- bare GaN(11-20) surface, reaction InCH3(g) → InCH3* (adsorption of a growth species), 1.14 nm² slab cell: RPBE//r²SCAN+rVV10 (remark: not checked against measurements; includes a rearrangement of the surface) Ead (< 0 for a bound adsorbate) -1.21 eV
- AlMe2Cl adsorbed on θ-TaN(0001), with a full layer of NH in the places of the next N, non-dissociative adsorption, θ = 1.12 nm⁻²: rev-vdW-DF2 (remark: not checked against measurements; an idealized termination) energy of adsorption from one-half of an isolated [(CH3)2AlCl]2 molecule -0.35 eV
- AlMe2Cl adsorbed on Si(100)-(2×1), with one F on each dimer atom, coverage 0.85 per nm², intact: r²SCAN+rVV10 (remark: not checked against measurements; at best metastable, as a reacted form is lower in r2SCAN+rVV10) energy of adsorption from one-half of an isolated [(CH3)2AlCl]2 molecule -0.20 eV
- AlMe2Cl adsorbed on AlN(10-10), with one NH2 on each top Al and one H on each top N, coverage 1.08 per nm², intact: ωB97M-V//r²SCAN+rVV10 (remark: not checked against measurements) energy of adsorption from one-half of an isolated [(CH3)2AlCl]2 molecule -1.14 eV
- AlMe2Cl adsorbed on fluorinated monoclinic HfO2(001), with 7.6 bridging F per nm², non-dissociative adsorption, θ = 0.95 nm⁻²: r²SCAN+rVV10 (remark: not checked against measurements; one of several forms of this termination; the surface is metastable, as it has a lower form) energy of adsorption from one-half of an isolated [(CH3)2AlCl]2 molecule -1.43 eV
- atomic fluorine on Ru(0001), fluorine coverage of 1.7 nm⁻², most stable position: BEEF-vdW on rescaled rev-vdW-DF2 geometries (remark: the same calculation in rev-vdW-DF2 missed its lab check on pure metals) adsorption energy (F taken from gaseous HF minus ½ H2, negative if exothermic) -0.39 eV
- free-standing h-BN monolayer with one NH3 molecule on it and a four-atom pore (one N and its three neighbours removed) whose 6 edge atoms are replaced by O: HSE06-D3(BJ) on r²SCAN+rVV10 geometries (remark: r2SCAN+rVV10 missed its lab check on the few such cases measured) adsorption energy at the physisorption minimum (negative for binding) -0.250 eV
- clean Si(001)-2×1, with its top layer of As, reaction GaCH3(g) → GaCH3* (adsorption of a growth species), 2.36 nm² cell: HSE06-D3(BJ)//r²SCAN+rVV10 (remark: not checked against measurements; a bond of the slab itself opens) adsorption energy (negative if bound) -2.37 eV
- clean Si(001)-2×1, with its top layer of Ge, reaction InCH3(g) → InCH3* (adsorption of a growth species), 2.36 nm² cell: HSE06-D3(BJ)//r²SCAN+rVV10 (remark: not checked against measurements) adsorption energy (negative if bound) -2.14 eV
- AlMe3 adsorbed on dried amorphous SiO2, with strained, exposed Si and 1.4 free OH per nm², non-dissociative adsorption, θ = 0.69 nm⁻²: rev-vdW-DF2//r²SCAN+rVV10 (remark: the same calculation in r2SCAN+rVV10 missed its lab check; partly dissociated, with a bond stretched by over 18%; one small patch, and a learned potential made the glass; the surface is metastable, as it has a lower form; at best metastable, as a reacted form is lower in r2SCAN+rVV10) E(adsorbate/surface) − E(surface) − ½E(Al2Me6) -0.90 eV
- AlCl3/β-Si3N4(0001) (clean surface), non-dissociative adsorption, θ = 0.67 nm⁻²: HSE06-D3//r²SCAN+rVV10 (remark: not checked against measurements; the surface is metastable, as it has a lower form; at best metastable, as a reacted form is lower in r2SCAN+rVV10) adsorption energy referenced to half a gas-phase Al2Cl6 molecule -3.79 eV
- AlMe2Cl adsorbed on Cu(100), with half a layer of Cl in fourfold hollows (c(2×2)), non-dissociative adsorption, θ = 0.99 nm⁻²: vdW-DF2 (remark: not checked against measurements; may include a relaxation of the slab itself) energy of adsorption from one-half of an isolated [(CH3)2AlCl]2 molecule 0.02 eV
- clean GaAs(001)-β2(2×4), reaction P2(g) → P2* (adsorption of a growth species), 2.55 nm² cell: HSE06-D3(BJ)//r²SCAN+rVV10 (remark: not checked against measurements) Ead (< 0 for a bound adsorbate) -1.50 eV
- AlMe2Cl adsorbed on hydroxylated α-Al2O3(1-102), with 4.1 terminal OH and 4.1 bridging OH per nm², non-dissociative adsorption, θ = 0.82 nm⁻²: rev-vdW-DF2//r²SCAN+rVV10 (remark: not checked against measurements) energy of adsorption from one-half of an isolated [(CH3)2AlCl]2 molecule -1.44 eV
- atomic sulfur on Ir(100), sulfur coverage of 1.7 nm⁻², most stable position: BEEF-vdW on rescaled rev-vdW-DF2 geometries (remark: the same calculation in rev-vdW-DF2 missed its lab check on pure metals; the real surface reconstructs, unlike this one) E_ads(S) vs. H2S(g) − H2(g) (exothermic if < 0) -2.57 eV
- AlMe3 adsorbed on Ge(100)-(2×1), with one SH and one H on each dimer, and every SH on the same side of the row, non-dissociative adsorption, θ = 0.78 nm⁻²: HSE06-D3//r²SCAN+rVV10 (remark: not checked against measurements; at best metastable, as a reacted form is lower in r2SCAN+rVV10) E(adsorbate/surface) − E(surface) − ½E(Al2Me6) -0.35 eV
- Al(CH3)3 adsorbed on the bare Pd(111) surface, non-dissociative adsorption, θ = 0.95 nm⁻²: r²SCAN+rVV10 (remark: this method missed its lab check; partly dissociated, with a bond stretched by over 18%) E(adsorbate/surface) − E(surface) − ½E(Al2Me6) -1.82 eV
- atomic Cl on the Si-terminated tetragonal MoSi2(112) surface, chlorine coverage of 1.2 nm⁻², most stable position: r²SCAN+rVV10 on rescaled rev-vdW-DF2 geometries (remark: the same calculation in rev-vdW-DF2 missed its lab check on pure metals) adsorption energy (Cl taken from gaseous HCl minus ½ H2, negative if exothermic) -1.60 eV
- one Ne atom on free-standing graphene with a divacancy whose 4 rim atoms are replaced by O: HSE06-D3(BJ) on r²SCAN+rVV10 geometries (remark: r2SCAN+rVV10 missed its lab check on the few such cases measured) adsorption energy at the physisorption minimum (negative for binding) -0.032 eV
- one HF molecule on free-standing monolayer 1H-MoS2 with one Mo vacancy: rev-vdW-DF2 on r²SCAN+rVV10 geometries (remark: r2SCAN+rVV10 missed its lab check on the few such cases measured) adsorption energy at the physisorption minimum (negative for binding) -0.262 eV
- AlMe3 adsorbed on bare InP(110), coverage 0.68 per nm², intact: HSE06-D3//r²SCAN+rVV10 (remark: the same calculation in r2SCAN+rVV10 missed its lab check) E(adsorbate/surface) − E(surface) − ½E(Al2Me6) -1.05 eV
- AlMe2Cl adsorbed on zinc-blende ZnS(110), with one H2S for each top Zn, a third of them split into SH and H, non-dissociative adsorption, θ = 0.82 nm⁻²: HSE06-D3//r²SCAN+rVV10 (remark: not checked against measurements) energy of adsorption from one-half of an isolated [(CH3)2AlCl]2 molecule -0.73 eV
- H adatom on the Si-terminated PtSi(011) surface, axes b < a < c, 1.3 H atoms/nm², most stable site: rev-vdW-DF2 (remark: this method missed its lab check on pure metals; run without spin, though it may be magnetic) reaction energy for 1/2 H2(g) → H(ads) (negative means exothermic) -0.62 eV
- AlCl3 on the hydroxylated (0001) surface of hexagonal La2O3 carrying 10.0 OH groups per nm², non-dissociative adsorption, θ = 0.83 nm⁻²: ωB97M-V//r²SCAN+rVV10 (remark: not checked against measurements; partly dissociated, with a bond stretched by over 18%; one of several forms of this termination; the surface is metastable, as it has a lower form; a bond of the surface opens) adsorption energy referenced to half a gas-phase Al2Cl6 molecule -3.47 eV